Simulation summary

Q: What does r²SCAN give for the (110) surface of Tl2Ge2O7 (Fd-3m)?
A: The ionization potential (IP) is 6.78 eV.

Task: estimate the r²SCAN result for a PbGeO4(111) slab (Pbcn).
Answer: ionization potential (IP) 7.55 eV

Q: What does r²SCAN give for a LiCa2YHf3ZrO12(100) slab (P41)?
A: The ionization potential (IP) is 4.71 eV.

Q: What does r²SCAN give for the (10-11) surface of PbGe2O6 (P-31m)?
A: The ionization potential (IP) is 7.64 eV.

Task: estimate the r²SCAN result for a Mg2Zn2InNS4(010) slab (Pca21).
Answer: ionization potential (IP) 6.77 eV

Task: estimate the r²SCAN result for the (110) surface of Mg3PN (Pm-3m).
Answer: ionization potential (IP) 3.18 eV

Task: estimate the r²SCAN result for a Ta5(NH2)N8(001) slab (C2/m).
Answer: ionization potential (IP) 5.07 eV

Q: What does r²SCAN give for a ZnIn2SnN4(110) slab (Pmn21)?
A: The ionization potential (IP) is 5.50 eV.

Task: estimate the r²SCAN result for a Ta2N3F(11-1) slab (P-1).
Answer: ionization potential (IP) 7.13 eV

Q: What does r²SCAN give for a CsK2YNb2O8(0001) slab (P-3)?
A: The ionization potential (IP) is 6.20 eV.